HSE06-D3(BJ)//r²SCAN+rVV10 predicts that the reaction O-H* + (O)2TiCl2* → (O)3TiCl* + HCl (later ligand exchange; following O-H* + TiCl4 → O-TiCl3* + HCl and then O-H* + O-TiCl3* → (O)2TiCl2* + HCl; the grafted Ti is bonded to two O of the surface) on hydroxylated anatase TiO2(001) with 4.7×10¹⁴ cm⁻² terminal OH groups (surface cell area 1.28 nm²) (remark: not checked against measurements; may be largely strain) has a ΔE_rxn (separated products) of 1.22 eV, a reaction energy to the adsorbed products, before desorption of 0.91 eV and a product desorption energy of 0.31 eV. r²SCAN+rVV10 predicts that Gd-doped tetragonal (P42/nmc) HfO2 with Gd on 6.25% of cation sites and compensating vacancies on 1.56% of O sites (Hf30Gd2O63 SQS supercell, one configuration, matched to the polar phase's (111) plane at +3% biaxial strain, own lowest-energy orientation) (remark: not checked against measurements; the tetragonal cell is distorted, and is tetragonal only on average) has a smallest pseudocubic lattice constant of 5.120 Å, an intermediate pseudocubic lattice constant of 5.122 Å and a longest pseudocubic lattice constant of 5.236 Å.